Computed values

[HSE06] Cs2GeI4 [I4/mmm], neutral I-on-Ge antisite, 35-atom cell: calculated largest eigenvalue gap in the neighborhood of the Fermi level = 1.841 eV, maximum spin magnetic moment on a single atom = 0.807 Bohr magnetons